With PBE, we obtain for Cu2CdSnO4 (space group P4mm) (remark: doubtful: it includes the strain energy of another functional's geometry) a ΔH_f of -0.63 eV per atom.
With r2SCAN, we obtain for Y3TaO7 (space group Cmcm) (remark: doubtful: it includes the strain energy of another functional's geometry) a ΔH_f of -3.76 eV per atom.
Calculations on ordered Mg0.5Zn0.5Se (space group Cm) with PBE+D3 yield a ΔH_f of -0.94 eV per atom.
Calculations on Ru2IrAg (space group Pmm2) with PET-OMAD-S (machine-learned potential) yield a ΔH_f of 0.41 eV per atom.
With PBEsol, we obtain for ordered Sn0.8125Si0.1875 (space group P3m1) a ΔH_f of 0.12 eV per atom.
With LDA, we obtain for ordered GeS0.25Se0.75 (space group Pm) (remark: doubtful: it includes the strain energy of another functional's geometry) a ΔH_f of -0.24 eV per atom.
Calculations on Bi2IrFeO6 (space group P4mm) with PBE yield a ΔH_f of -0.88 eV per atom.
With LAK, we obtain for HfTi3Si2Ge2 (space group Pm) (remark: doubtful: it includes the strain energy of another functional's geometry) a ΔH_f of -0.63 eV per atom.
With PBEsol, we obtain for Li2TaVSe6 (space group R3) a ΔH_f of -0.71 eV per atom.
With r2SCAN, we obtain for HfTaSiGe (space group Pm) (remark: doubtful: it includes the strain energy of another functional's geometry) a ΔH_f of -0.47 eV per atom.
Calculations on Ge11Sn (space group P3m1) with r2SCAN (remark: doubtful: it includes the strain energy of another functional's geometry) yield a ΔH_f of 0.05 eV per atom.
With MACE-MPA-0 (machine-learned potential), we obtain for NaBiSn2O6 (space group P4mm) a ΔH_f of -1.61 eV per atom.
Calculations on TlGaSeTe (space group Fmmm) with optB86b-vdW (remark: doubtful: it includes the strain energy of another functional's geometry) yield a ΔH_f of -0.44 eV per atom.
With PBE, we obtain for GeSi2P4 (space group P2_1/m) a ΔH_f of 0.15 eV per atom.
With PET-OMAD-S (machine-learned potential), we obtain for Li9Ge4 (space group P6_3/mmc) a ΔH_f of -0.36 eV per atom.
Calculations on Cd2ZnS2Se (space group P3m1) with PBE yield a ΔH_f of -0.64 eV per atom.
Calculations on NdVGe3 (space group P6_3/mmc) with PBE yield a ΔH_f of -0.50 eV per atom.
Calculations on Ca2BiNbO6 (space group P4/mmm) with MACE-MPA-0 (machine-learned potential) yield a ΔH_f of -2.24 eV per atom.
With PBEsol, we obtain for Hf3P2S3 (space group P-62m) a ΔH_f of -1.20 eV per atom.
With PBEsol, we obtain for CoRu3Ge2Si2 (space group Pm) a ΔH_f of -0.41 eV per atom.
Calculations on GeBiGaSe4 (space group I-4m2) with PBE yield a ΔH_f of -0.20 eV per atom.
Calculations on MnCr2Co (space group P3m1) with PBEsol yield a ΔH_f of 0.16 eV per atom.
Calculations on TaNbCN (space group R3m) with PBEsol yield a ΔH_f of -0.95 eV per atom.
Calculations on Cu2Te (space group Fm-3m) with SevenNet-l3i5 (machine-learned potential) yield a ΔH_f of 0.09 eV per atom. In the lab, Cu2Te (phase not stated) shows a formation enthalpy of -10 kcal/mol (298 K).